First-principles data

Compound  Symmetry  System  Method  Vacuum work function [eV]
LaAg4Al2 intermetallic  I4/mmm  (100) surface, thickness t = 10.4 Å  r²SCAN  3.83